compound  space group  system  method  remark  result
RuPtPd4Bi6  R-3  -  DFT-PBE  -  DOS near EF (about ±0.4 eV) 0.546 states/eV per atom
scacchite (MnCl2)  -  isolated sheet, 3-layer slab  DFT-HSE06  not the ground state  E_vac − E_VBM 7.72 eV
CoAgSb2  P-3m1  (10-10) surface, 7.0 Å film  DFT (LDA)  -  E_vac − EF 4.78 eV
cobalt hafnium zirconium silicide (Co4HfZrSi4)  #12  -  DFT-PBE  -  formation energy per atom -0.79 eV/atom